Calculated properties

According to DFT-PBEsol, the (100) Pt7Ni4 surface (space group No. 2) (t_film = 9.1 Å) has a magnetization M of 0.45 Bohr magnetons per atom.